PBEsol predicts that the (110) surface plane of orthorhombic PdGe (7.6-Å-thick slab) has a surface energy of 1.42 J/m2.
EAM (force field) gives CoCu7Pd in Imm2 a transverse elastic wave velocity in the polycrystal of 2.087 km/s and a Debye temperature (elastic) of 304.3 K.
PBEsol gives the (100) surface of Fe8Al2Si in C2/m (5.0 Å film) an electron work function of 4.13 eV.
r²SCAN+SOC gives a substitutional Hg impurity at the Au site (HgAu) (site 1 of 4) in Mg<sub>2</sub>Au<sub>9</sub>Zn in P4/mmm, #123 (1 in every 18 substituted) (remark: doubtful) a density of states within about 0.4 eV of the Fermi energy of 0.285 states/eV per atom.
HSE06 gives neutral Pd on the In site (PdIn) in PdAu<sub>4</sub>In<sub>2</sub> in Cmmm, #65 (28-atom cell, chemical potentials of the pure elements) (remark: doubtful: it includes the strain energy of another functional's geometry) a formation enthalpy of 0.62 eV.
HISS predicts that the (110) surface of Li2CaBr4 in C2/m (12.1 Å film) has an ionization energy of 8.28 eV.
PBEsol predicts that the (010) surface plane of Si<sub>4</sub>C<sub>3</sub>Ge in Pmc2<sub>1</sub>, #26 (11.3-Å-thick slab) has an electron affinity (EA) of 4.70 eV.
HSE06 gives a neutral Ag vacancy in HfAuAg in I4mm (27-atom cell) a density of states within about 0.4 eV of the Fermi energy of 0.365 states/eV per atom.
HSE06 predicts that the (110) surface of SrCu3Ge2 in C2/m (3.9 Å film) (remark: doubtful: it includes the strain energy of another functional's geometry) has a surface energy of 1.00 J/m2.
r²SCAN gives a neutral Ti vacancy (VTi) in Zr<sub>2</sub>TiIn in P4/mmm, #123 (32-atom cell, chemical potentials of the pure elements) a formation enthalpy of 1.56 eV.
PBEsol predicts that the (110) surface plane of m-ZrO<sub>2</sub> (7.3-Å-thick slab) has an electron affinity (EA) of 2.28 eV. When ZrO2 (phase not stated) is measured, the electron affinity is 2.4 eV.
HSE06 gives a substitutional Ti impurity at the Bi site (TiBi) in BiCrS<sub>3</sub> in P-1, #2 (1 in every 6 substituted) a net magnetic moment of the simulation cell (spin only) of 19 μB and a maximum site-projected spin moment of 3.177 μB.